Calculated properties

According to r2SCAN+rVV10//rev-vdW-DF2, the reaction Rh(MeCp)(chd)* → Rh(chd)* + (MeCp)* on Rh(211) precovered with 11.2 H per nm² (1.78 nm² cell, chd: 1,3-cyclohexadiene) (remark: the same calculation in rev-vdW-DF2 missed its lab check on clean surfaces' barriers; the slab's lower magnetic state isn't used) has an energy of the transition state relative to the gas-phase reactant of -2.77 eV.

At the r2SCAN+rVV10 level, the reaction HCl(g) → HCl(surface, split or whole) on HCl-dosed hydroxylated m-ZrO2(001), 7.5 bridging OH/nm² before dosing and 1.9 HCl/nm² adsorbed (surface unit cell of 1.07 nm²) (remark: not checked against measurements) shows a mean reaction energy (from zero up to this coverage) of -1.63 eV and a mean reaction energy (from 0.9 per nm² up to this coverage) of -1.68 eV.

At the RPBE on rescaled r2SCAN geometries level, interstitial P (P_{i}) in orthorhombic NiSi (space group Pnma) (secondary low-energy P kick-out site at Si, 5 Ni + 2 Si nearest neighbours, ejected Si relocated to an Ni site, distorted Ni sublattice, 0.29 Å off nearest ideal Si site) (remark: not checked against measurements; the lowest interstitial has a host atom off its site, which may take a high barrier to reach) shows a relative energy (above r2SCAN's most stable site, which has P next to 5 Ni and 2 Si, one Si atom moved from its own site to a site of Ni, host Ni displaced off the lattice sites; without zero-point energy) of 0.12 eV.

At the r2SCAN ΔSCF level, an O atom (neighbours Zn at 1.94 Å (which has 4 O), Zn at 1.95 Å (4 O), Zn at 2.06 Å (4 O), In at 2.07 Å (5 O)) in In-Zn-O in the amorphous phase (In:Zn at. ratio 1:2) (quenched structure 6, no defects) (remark: not checked against measurements; a learned potential made the glass) shows a core-level O 1s binding-energy shift (relative to its element's mean in the defect-free film) of 0.17 eV.

At the r2SCAN level, F on C's site next to Si on C's site in 4H-SiC (space group P63mc) (4H polytype, charge -1, on the C site with 4 Si at 1.89 Å) (remark: such values missed their lab check; the frozen core may make Si's shifts 10 to 20% too large) shows an initial-state Si 2p binding-energy shift from the perfect crystal (one atom 1.5 Å from the defect's centre) of -2.85 eV, an initial-state Si 2p binding-energy shift from the perfect crystal (one atom 1.8 Å from the defect's centre) of -1.39 eV, an initial-state Si 2p binding-energy shift from the perfect crystal (one atom 2.4 Å from the defect's centre, the lower in value of 2 sorts there) of -0.75 eV, an initial-state Si 2p binding-energy shift from the perfect crystal (one atom 2.4 Å from the defect's centre, the higher in value of 2 sorts there) of 0.20 eV, an initial-state Si 2p binding-energy shift from the perfect crystal (one atom 2.5 Å from the defect's centre) of -1.02 eV and an initial-state Si 2p binding-energy shift from the perfect crystal (one atom 2.8 Å from the defect's centre) of -0.96 eV.

According to r2SCAN+rVV10 on r2SCAN geometries, an extra Ni atom in densified amorphous SiO2 (charge 0, mean over cells' lowest sites) (remark: not checked against measurements; the glass is a bond-switching model) has a solution energy (against bulk Ni) of 2.84 eV and a solution energy (against a free Ni atom) of -2.00 eV.

According to r2SCAN+rVV10, polar o-HfO2 (Pca21) with 12.5% Y on the cation sublattice in adjacent-site clusters and 3.12% compensating vacancies on the O sublattice (stress-free Hf28Y4O62 supercell, uniform polarization switching through the Pbcm phase, oxygen passing through the cation planes) (remark: not checked against measurements) has a switching barrier of 180.7 meV per formula unit, an energy of the reversed state relative to the start, with the dopants left in place of 13.4 meV per formula unit and a spontaneous polarization (half the charge switched along c) of 71.3 μC/cm².

According to ωB97M-V/C-PCM//B3LYP-D4, the Si–H bond of SiH(GeH3)2–H, a SiGe cluster model, cleaved by OH⁻ with N(CH3)4⁺ in water (extra explicit H2O: 3, etchant: 1 mol/L, preassociated, mechanism: associative) (remark: this method missed its lab check; no saddle was found, so a constrained structure stands in for it) has a Gibbs energy of the second transition state relative to the separated reactants (Si-H breaks, 25 °C) of 56.9 kJ/mol.

According to r2SCAN+rVV10//rev-vdW-DF2, adsorbed CCH2CHCCCHCHC on Ir(100) (remark: the same calculation in rev-vdW-DF2 missed its lab check) has a formation energy (against CH4(g) and H2(g)) of 7.29 eV.

At the r2SCAN on r2SCAN+rVV10 geometries level, a surface Mg atom (bonded to 5 O, and to F of the adsorbate; 1.1 Å below the adsorbate-free surface's top heavy atom; one of 3 alike) beside reacted CF2 (split into CHFO (with OH from the slab, with no bond to the surface) and F (on Mg)) on hydroxylated (111)-oriented MgO slab with 13.1 bridged OH groups per nm² (surface concentration Γ = 1.09 nm⁻²) (remark: other products may be lower) shows a Bader charge of Mg (ground state) of 1.67 e, a Bader charge of Mg (with the core hole, counting its charge) of 2.33 e and a range of the initial-state Mg 2p3/2 shifts over the like atoms (highest less lowest) of 0.10 eV.

According to harmonic transition-state theory on RPBE//rev-vdW-DF2, the SiH3CH3* → CH3* + SiH3* step on Si-terminated tetragonal-phase MoSi2(112) at a (CH3)3CN pre-coverage of 2.4 nm⁻² (1.65 nm² surface supercell) (remark: a structure isn't fully relaxed; the barrier may be too low, as DFT didn't follow the whole path) has a log10 of the backward rate constant in s⁻¹ (300 °C, per site at unit coverages) of -0.8 and a log10 of the reaction probability per collision from the gas (300 °C, if the layer doesn't block it) of -22.9.

At the r2SCAN+rVV10 level, a free-standing (001) film of 6 cation layers cut from monoclinic (P21/c) ZrO2 (2×1 cell, bare, doped with 2 Lu for Zr and 1 O vacancy per 54 Å² cell, dopants in the outermost cation layer) (remark: this method missed its lab check; the doped film is only metastable with the dopants in the middle) shows a segregation energy from the film's middle (negative if favorable) of -0.407 eV per Lu.

At the BEEF-vdW on rev-vdW-DF2 geometries level, an ordered monolayer of the amine C18H39N (R-NH2 → RNH2*, R = octadecyl) on pristine Al(111) (4.84 × 10¹⁴ molecules/cm², 1 per cell) (remark: this kind of calculation missed its lab check; such changes were mostly too negative; a thicker slab binds a little more weakly; its size may be too small, as electrons can leak through the layer) shows a change in work function on coating of -2.43 eV.

According to PBEsol, the band of the antisymmetric C-H stretch of CH3 bonded to Si (6 modes per cell) at the reacting site before the step O-SiMe3* + AlMe3 → O-AlMe2* + SiMe4 (earlier: SiMe3(NMe2) binds at O-H and loses NMe2 as HNMe2) on (101) surface of α-cristobalite SiO2 with 4.9 Q³ silanols/nm² (1.6 nm² supercell) has a mean length of the stretching bonds of 1.104 Å.

At the r2SCAN + T-matrix and Boltzmann transport level, interstitial C in beta-Ga2O3 (space group C2/m) (charge +4, no free-carrier scattering, 1e20 defects/cm³) (remark: this method missed its lab check on dopants that give free carriers; the defect's scattering is probably a little low) shows a mean phonon-defect scattering rate (1.5 THz) of 110 ns⁻¹, a mean phonon-defect scattering rate (2 THz) of 110 ns⁻¹, a mean phonon-defect scattering rate (3 THz) of 260 ns⁻¹, a mean phonon-defect scattering rate (4 THz) of 200 ns⁻¹ and a mean phonon-defect scattering rate (6 THz) of 210 ns⁻¹.

According to HSE06, interstitial O near SiO2 on Si-strained Si0.75Ge0.25(110) (amorphous SiO2 layer, 3.3 Å away from interface 1, bonded to 2 silicon atom(s) when the charge is 0 and 2 when it is -2) (remark: one site in one model) has a net spin moment (charge state 0) of 0.00 μB, a length of the O atom's shortest bond, to Si (charge state 0) of 1.562 Å and an intrinsic atomic orbital (IAO) charge of the O atom (charge state 0) of -0.89 e.

At the r2SCAN level, the tetragonal P42/nmc phase of ZrO2 with sulfur on 6.25% of the anion sites (Zr32O60S4 supercell, cell shape and volume relaxed to zero stress) (remark: the same calculation in r2SCAN+rVV10 missed its lab check; the tetragonal cell is distorted, and is tetragonal only on average) shows an energy relative to the polar Pca21 phase of 31.6 meV per formula unit.

At the HSE06 level, the Si-N pair (SiAl–NO) in α-Al2O3 (space group R-3c) (charge +1, spin 1/2, about C1 symmetry, nucleus: N with 1 Si at 1.80 Å and 3 Al at 1.93 to 2.16 Å, part of the defect and with the most spin) shows a principal ¹⁴N hyperfine value (smallest in size) of -16.1 MHz, a principal ¹⁴N hyperfine value (middle in size) of -16.2 MHz, a principal ¹⁴N hyperfine value (largest in size) of 100 MHz and a core-polarization part of the isotropic ¹⁴N hyperfine coupling of -38.1 MHz.

According to B2GP-PLYP-D3(BJ)//ωB97X-D3(BJ), the gas-phase dissociative ionization e⁻ + TiH(iPr)3 → Ti(iPr)3 + H⁺ + 2 e⁻ (remark: not checked against measurements) has a thermochemical threshold energy at 0 K of 16.54 eV.

According to rev-vdW-DF2, AlH3(N(CH3)3) adsorbed on Al-terminated θ-CuAl2(001) precovered with 3.3 (Cp) per nm² (1.83 nm² surface supercell) (remark: the surface itself rearranges; an adsorbed state may be short-lived; the search may have missed a lower arrangement of the layer) has a shortest bond from adsorbate Al to surface Cu of 2.64 Å, a shortest bond from adsorbate Al to surface Al of 2.73 Å, a shortest bond from adsorbate H to surface Al of 1.75 Å, a Al-N bond length within the adsorbate of 2.11 Å, a C-N bond length within the adsorbate of 1.48 Å and a longest Al-H bond length within the adsorbate of 1.81 Å.

According to HSE06, Cu_i near the a-HfO2/a-In3GaZn2O8 interface (0.5 Å from interface 2 in the amorphous In3GaZn2O8 layer, with 4 O and 1 Zn nearest neighbors at charge +3 versus 2 O and 1 Zn at charge +1) (remark: one site in one model; this method missed its lab check) has an isotropic Cu-63 hyperfine coupling of the atom with the most spin (charge state +2) of -258.0 MHz.

At the G₀W₀@r2SCAN + r2SCAN relaxation energies level, substitutional Se on the C site (SeC) in monoclinic B4C (space group Cm) (at the 2a Wyckoff position with 6 B nearest neighbours, average distance 1.74 Å) (remark: the host's gap may be too narrow; not converged with the cell's size; not checked against measurements) shows a transition level above valence band (+2/0) of 2.05 eV and a transition level above valence band (0/-2) of 3.32 eV.

According to RPBE on r2SCAN geometries, Zr on Ti's site in amorphous Ti47N33O20 (mean over sites) (remark: not checked against measurements; a learned potential made the glass; sites were chosen for an easy hop of the host's atom) has a binding energy to a neighbouring Ti vacancy (positive if they attract) of 0.20 eV, a barrier to hop into a neighbouring Ti vacancy of 0.78 eV and an activation energy of the vacancy hop relative to Ti's own (barrier difference less binding) of -0.37 eV.

At the r2SCAN level, an O atom (bonded to 3 In; 1.79 Å from the defect) at interstitial H (charge +1; as a hydroxyl; nearest metals Zn at 2.4 Å, In at 2.6 Å, In at 2.7 Å, In at 3.0 Å and In at 3.1 Å) in In-Zn-O in the amorphous phase (In:Zn at. ratio 5:1) (remark: not checked against measurements; a learned potential made the glass; without the cell's charged background, about 0.2 eV higher per unit of positive charge; with the core hole its sign may differ) shows an initial-state O 1s binding-energy shift (relative to its element's mean in the defect-free film) of -0.15 eV and an initial-state O 1s binding-energy shift (relative to the same atom without the defect) of 0.30 eV.

According to HSE06, interstitial Cr (Cr_{i}) in cubic ordered Ga0.25Al0.75P (space group P-43m) (ordered alloy) has a distance from the Cr atom to its nearest neighbour, P (charge +2) of 2.38 Å, a distance from the Cr atom to its nearest neighbour, P (charge +1) of 2.44 Å and a distance from the Cr atom to its nearest neighbour, P (charge 0) of 2.43 Å.

According to r2SCAN ΔSCF on r2SCAN+rVV10 geometries, a surface Pt atom (bonded to 9 Pt, and to Cl of the adsorbate; 1.2 Å below the adsorbate-free surface's top heavy atom) beside reacted SiMe3Cl (split into C3H9Si (on O) and Cl (on Pt)) on Pt(111), with a quarter layer of O in fcc hollows (2×2) (coverage 0.94 per nm²) (remark: its lab check passed, but had no case like this; other products may be lower) has a core-level Pt 4f7/2 binding energy (from the Fermi level, calibrated to one measured line) of 71.26 eV, a core-level Pt 4f7/2 binding-energy shift (relative to the substrate's own line) of 0.19 eV, an initial-state part of the Pt 4f7/2 shift (relative to the substrate's own line) of 0.04 eV and a final-state (screening) part of the Pt 4f7/2 shift (relative to the substrate's own line) of 0.15 eV.

At the ωB97M-V with measured sublimation enthalpies level, Mo(C6H6)2(g) + 3 N2H4(g) → Mo(s) + C6H6(g) + 6 HCN(g) + 6 H2(g) (remark: this method missed its lab check) shows a reaction enthalpy at 298 K of 3.05 eV.

At the harmonic transition-state theory on optB88-vdW//rev-vdW-DF2 level, the dissociation of adsorbed CH3CCCCH2 into adsorbed CH3CC and CH2C on mixed Al/Rh-terminated RhAl(110) precovered with 15.8 aluminum atoms per nm² (1.01 nm² surface supercell) (remark: the same calculation in rev-vdW-DF2 missed its lab check on clean surfaces' barriers; the surface itself rearranges; only an estimate, as no saddle converged) shows a log10 of the forward rate constant in s⁻¹ (200 °C) of -0.4, a log10 of the forward rate constant in s⁻¹ (300 °C) of 1.9, a log10 of the forward rate constant in s⁻¹ (400 °C) of 3.6 and a log10 of the backward rate constant in s⁻¹ (300 °C, per site at unit coverages) of 1.6.

At the HSE06 level, F on O's site next to Ti on Hf's site in HfO2 (space group Pca21) (charge 0, spin 1/2, on the O site with 3 Hf at a mean 2.10 Å, about C1 symmetry, nucleus: F with 1 Ti at 2.15 Å and 2 Hf at 2.26 to 2.27 Å, part of the defect, 2.15 Å from the atom with the most spin) (remark: the electron may be partly the host's own; in a test radical the isotropic part was over 25% off the all-electron value) shows an isotropic ¹⁹F hyperfine coupling a of -3.01 MHz and an axial ¹⁹F hyperfine coupling b (A∥ = a + 2b) of 10.7 MHz.

At the LC-ωPBE level, a regular silicon–nitrogen bond near the interface of Si3N4 on the polar faces of Al0.25Ga0.75N (1.1 Å into the amorphous Si3N4 from interface 2, the N face, (000-1), of Al0.25Ga0.75N against Si3N4, total charge 0, reaction: among the atoms of Si-N + a free H atom, a step that forms N-H) (remark: one path at one site in one model; an end point may not be fully relaxed; the start is hardly a minimum; not checked against measurements) shows an energy of the initial state relative to the neutral site alone and a free H atom of -0.12 eV.

At the harmonic transition-state theory on r2SCAN+rVV10//rev-vdW-DF2 level, the reaction Co(iPr-dad)2* → Co(iPr-dad)* + iPr-dad* on Si-terminated CoSi2(111) precovered with 6.1 H per nm² (1.49 nm² cell, iPr-dad: 1,4-diisopropyl-1,4-diazabutadiene) (remark: the same calculation in rev-vdW-DF2 missed its lab check on clean surfaces' barriers; a structure isn't fully relaxed; may be too fast, as any rise to the separated fragments isn't counted) shows a log10 of the forward rate constant in s⁻¹ (200 °C) of -1.7, a log10 of the forward rate constant in s⁻¹ (300 °C) of 0.7 and a log10 of the forward rate constant in s⁻¹ (400 °C) of 2.5.

According to TASK on r2SCAN geometries, Pmc2₁ MgZnO2 with an Hf-for-Mg substitution level of 3.12% (6.6×10²⁰ cm⁻³) (ordered alloy, neutral dopants in a periodic supercell, undoped r2SCAN lattice parameters, without SOC) (remark: not checked against measurements; the Fermi level is uncertain) has a Fermi level above the conduction band edge of 1.036 eV.